Calculated properties

crystal & symmetry & system & theory & reduction limit V_red (vs. Ba) [V] & gravimetric barium storage capacity in the initial reduction step [mAh/g] & upper limit of the electrochemical stability window vs. Ba [V] & Q_ox (first step, Ba extraction) [mAh/g] \\
\hline
Ba2Ru2Cu4P5 & I4/mmm & metal: Ba & r²SCAN & 1.09 & 39 & 1.12 & 39 \\